Q: What does DFT-PBE give for a film with its surfaces parallel to the (100) planes of alumina (Al2O3) (~12 Å thick, outermost Al replaced by In)?
A: The mean distance to the closest neighbouring atom is 1.815 Å, the thickness between the outermost atoms is 10.28 Å and the nearest-neighbour distance from a substitution site to the rest of the slab is 2.084 Å.

Task: estimate the PBEsol+D3(BJ) result for a neutral vacant gallium site (site 1 of 4) in Ga2AlN3 in P3m1, #156 (48-atom host supercell).
Answer: largest on-site spin moment 0.596 μ_B